First-principles data

We ran PBEsol on ScPdAg (No. 63) (at the lattice parameters of ScPdZn) and found that its intrinsic resistivity at 300 K is 17.8 micro-ohm cm.

We ran PBEsol on VWCN (P3m1) (+1.6% uniaxial strain along [11-20]) (remark: doubtful) and found that its intrinsic resistivity at 300 K is 22.3 micro-ohm cm.

We ran r2SCAN on Zr2InZn (P4/mmm) and found that its intrinsic resistivity at 300 K is 56.9 micro-ohm cm.

When Ti3AuZn2 (P4mm) is calculated with PBEsol, the intrinsic resistivity at 300 K is 64.0 micro-ohm cm.

We ran PBEsol on LaAgGa6 (No. 123) and found that its intrinsic resistivity at 300 K is 20.3 micro-ohm cm.

When beta-Sn (ε_[100] = -3.6%, uniaxial) is calculated with r2SCAN, the intrinsic resistivity at 300 K is 11.4 micro-ohm cm. Experimentally, unstrained Sn (body-centred tetragonal, I41/amd) has a resistivity of 11.4 μΩ cm.

We ran r2SCAN on MgTaRh2 (No. 139) and found that its intrinsic resistivity at 300 K is 21.2 micro-ohm cm.

We ran PBEsol on HfZrAl (No. 194) and found that its intrinsic resistivity at 300 K is 48.3 micro-ohm cm.

When PtIr2 (P-3m1) is calculated with PBEsol, the intrinsic resistivity at 300 K is 7.3 micro-ohm cm.

We ran PBEsol on NbIr5Al4 (P4/mmm) and found that its intrinsic resistivity at 300 K is 4.9 micro-ohm cm.

When CaLaZn4 (No. 216) is calculated with PBEsol, the intrinsic resistivity at 300 K is 28.6 micro-ohm cm.

We ran PBEsol on ZrTaNbSi6 (No. 3) and found that its intrinsic resistivity at 300 K is 15.6 micro-ohm cm.

When α-W (ε_[110] = +0.75%, uniaxial) is calculated with PBEsol, the intrinsic resistivity at 300 K is 5.2 micro-ohm cm. When unstrained W (Im-3m) is measured, the resistivity is 5.6 μΩ cm (bulk).

We ran PBEsol on HfTiWPd (P4mm) (on the lattice of HfTiNbPd) and found that its intrinsic resistivity at 300 K is 19.9 micro-ohm cm.

When BaAu2GaGe (No. 119) is calculated with r2SCAN, the intrinsic resistivity at 300 K is 27.1 micro-ohm cm.

When Sr2NiCuP2 (No. 187) is calculated with PBEsol, the intrinsic resistivity at 300 K is 20.1 micro-ohm cm.

We ran PBEsol on TiNbWAl9 (No. 42) (remark: doubtful) and found that its intrinsic resistivity at 300 K is 39.0 micro-ohm cm.

We ran r2SCAN on TiRuAuPt (Pmmm) (on the lattice of TiRuIrPt) and found that its intrinsic resistivity at 300 K is 23.7 micro-ohm cm.

When Mo2BSi (P63/mmc) is calculated with PBEsol, the intrinsic resistivity at 300 K is 30.2 micro-ohm cm.

When ZnScSe2 (P4/mmm) (on the lattice of MgScSe2) is calculated with PBEsol, the intrinsic resistivity at 300 K is 26.6 micro-ohm cm.

When NiNbAl2 (P4/mmm) is calculated with PBEsol, the intrinsic resistivity at 300 K is 15.6 micro-ohm cm.

When Ti3V3C4Si2 (No. 156) is calculated with r2SCAN, the intrinsic resistivity at 300 K is 20.2 micro-ohm cm.

When W2AgCuAl8 (P312) is calculated with PBEsol, the intrinsic resistivity at 300 K is 123.5 micro-ohm cm.

We ran r2SCAN on Nb2PtAu (No. 139) and found that its intrinsic resistivity at 300 K is 13.9 micro-ohm cm.